According to r²SCAN, alpha-Zr (at 300 K) has a median heat-carrier MFP of 16 nm, a κ-weighted median phonon speed of 2.5 km/s and a median τ of heat-carrying phonons of 6.0 ps.